We ran MS1 on a two-dimensional (2D) nanosheet of HfMoSn2Se8 and found that its DOS within ~0.4 eV of EF is 0.450 states/eV per atom.